Simulation summary

With r²SCAN (VASP), we obtain for Sn on Ag's site at the coherent twin boundary on (111) in Ag in Fm-3m a Bader charge on Sn at the site closest to the fault plane of 0.3 e, a d$_{min}$(Sn–Ag) at the site closest to the fault plane of 2.936 angstrom, a Sn off-site displacement (site nearest the fault plane) of 0.00 angstrom, a Q$_{Bader}$(Sn), far from the fault of 0.3 e, a shortest Sn–Ag bond length far from the fault of 2.935 angstrom and an off-center displacement of Sn far from the fault of 0.00 angstrom.
With r²SCAN, we obtain for Sn substituting for Mo in amorphous Mo$_2$C (arithmetic mean over sites) (remark: a learned potential made the glass) a Bader charge on the Sn atom of 0.07 e, a Sn Bader volume of 17.4 Å³, a magnetic moment on Sn of 0 μ_B and a first-neighbour distance of the Sn atom of 2.52 angstrom.
Calculations on a Sn atom (bonded to 3 Co of the surface) of reacted SnCl4 (split into Sn (on Co) and 4 × Cl (on Co)) on clean (0001) surface of cobalt (coverage 1.19 × 10¹⁴ cm⁻²) with r²SCAN on r²SCAN+rVV10 geometries (remark: other products may be lower) yield an atoms-in-molecules (AIM) charge on Sn in the ground state of 0.45 e, a q$_{Bader}$(Sn) with the core hole (hole charge included) of 0.17 e, a ground-state spin moment on the tin atom of -0.21 μ_B, a Sn local spin moment in the core-ionized state of -0.04 μ_B and a Bader electrons gained by the adsorbate upon core-hole creation (overestimates the charge transfer) of 1.26.
With r²SCAN, we obtain for one extra Sn atom in TiN in Fm$\bar{3}$m (kick-out configuration on an N site) a Bader charge on Sn of -0.77 e, a magnetic moment on the Sn atom of 0 μ_B, a relaxation volume of 31.6 Å³, a shortest Sn-Ti interatomic distance of 2.40 angstrom and a shortest Sn-N interatomic distance of 2.82 angstrom.
Calculations on an extra Sn atom in PSG with P:Si = 1:8 (in the +1 charge state, mean over the most stable site of each cell) with r²SCAN (remark: the glass is a bond-switching model) yield a Bader charge on the Sn atom of 0.89 e and a total magnetic moment of 1 μ_B.
With r²SCAN, we obtain for tin incorporated on the zirconium sublattice in ZrB$_2$ in P6/mmm a Bader charge on Sn of 1.05 e, a magnetic moment on the Sn atom of 0 μ_B, a relaxation volume of 1.4 Å³, a shortest Sn-B interatomic distance of 2.60 angstrom and a shortest Sn-Zr interatomic distance of 3.14 angstrom.